DFT (r2SCAN) gives a LiBa$_2$C$_3$F(1 1 1) slab in P4/mbm (remark: may be polar) a surface energy of 1.02 J/m².

DFT (r2SCAN) gives the (331) surface of NbWTc2 in Fm-3m a surface energy of 2.99 J/m².

DFT (r2SCAN) gives a LiCo$_2$Ga$_3$(10$\bar{1}$0) slab in P$\bar{3}$m1 a surface energy of 1.24 J/m².

r2SCAN+rVV10 predicts that a Cs$_2$OTe$_2$(1 1 0) slab in Cc (remark: perhaps lowered by a distortion) has a surface energy of 0.25 J/m².

r2SCAN+rVV10 gives an In$_4$AsP$_3$(1 0 5) slab in I$\bar{4}$2m a surface energy of 0.92 J/m².

DFT (r2SCAN) predicts that an YBi$_7$Mo$_4$O$_{24}$(0 1 $\bar{1}$) slab in P1 has a surface energy of 0.58 J/m².

DFT (r2SCAN) predicts that an Ag$_2$Ti$_4$O$_9$(0001) slab in P$\bar{3}$c1 has a surface energy of 0.98 J/m².

DFT (r2SCAN) gives a Mg$_2$HfZr$_3$N$_6$(1 $\bar{2}$ 1) slab in P$\bar{1}$ a surface energy of 1.46 J/m².

DFT (r2SCAN) gives a GeSi$_9$C$_{10}$(11$\bar{2}$1) slab in P3m1 (remark: may be polar) a surface energy of 3.24 J/m².

r2SCAN+rVV10 gives the (112) surface of NbBO4 in I41/amd a surface energy of 1.22 J/m².

r2SCAN+rVV10 predicts that an InGeS(0001) slab in R$\bar{3}$m has a surface energy of 0.13 J/m².

DFT (r2SCAN) gives the (110) surface of Zr6Ti2Re in C2/m a surface energy of 1.87 J/m².

r2SCAN+rVV10 gives a Ge$_3$SiS$_8$(1 0 1) slab in I$\bar{4}$ (remark: may be polar) a surface energy of 0.58 J/m².

DFT (r2SCAN) gives a Pt$_2$ZnGa$_2$(10$\bar{1}$0) slab in P$\bar{3}$m1 a surface energy of 1.21 J/m².

DFT (r2SCAN) gives a (11-20) slab of rhombohedral barium tin fluoride (BaSnF6) in R-3 a surface energy of 0.29 J/m².

r2SCAN+rVV10 gives a CsTaI$_6$(2 1 $\bar{1}$) slab in C2/c a surface energy of 0.19 J/m².

DFT (r2SCAN) predicts that a Cu$_2$Hg$_3$Ga$_2$S$_2$Cl$_6$(0 0 1) slab in P$\bar{1}$ has a surface energy of 0.13 J/m².

DFT (r2SCAN) gives a RbCuS(11$\bar{2}$2) slab in P6$_3$/mmc a surface energy of 0.24 J/m².

r2SCAN+rVV10 predicts that a Hg$_2$Cd$_2$GeS$_6$(0 0 1) slab in Cc has a surface energy of 0.49 J/m².

DFT (r2SCAN) predicts that a GaAlSb$_2$(1 0 0) slab in P$\bar{4}$m2 has a surface energy of 0.61 J/m².

DFT (r2SCAN) gives a Rb$_2$HgGe(1 0 0) slab in Cmcm a surface energy of 0.23 J/m².

r2SCAN+rVV10 predicts that the (100) surface of SiTeSe in I212121 has a surface energy of 0.45 J/m².

DFT (r2SCAN) gives a Sn$_2$GeSi(1 0 0) slab in I$\bar{4}$2d a surface energy of 0.88 J/m².

r2SCAN+rVV10 predicts that a Hg$_2$SnSe$_4$(0 0 1) slab in I$\bar{4}$ has a surface energy of 0.36 J/m².